DFT results

compound & space group & case & theory & remark & result \\
\hline
PdGeS3 & Cmc2_1 & 2D sheet, 1L & PBEsol+DMFT & - & theoretical Eg 1.01 eV \\
PtCo7Si3Ge & Pm & neutral B interstitial, 24-atom cell & r²SCAN & - & near-Fermi-level density of states (DOS, window half-width ≈ 0.4 eV) 0.514 states/eV per atom; spin polarisation of the electronic states near the Fermi level -21.34 %; cell spin magnetic moment 8.777 μ_B; max. atomic spin moment ms 1.165 μ_B \\
palmierite-type Ba3Nb2O8 & - & germanium substitutional on oxygen (2-fold site), substituted fraction x = 1/32 & AM05 & doubtful & theoretical maximum bandgap in the neighbourhood of the Fermi energy 1.707 eV \\
CrPdAs & Pnma & (010) surface, 5.7 Å film & r²SCAN & - & vacuum work function 4.62 eV \\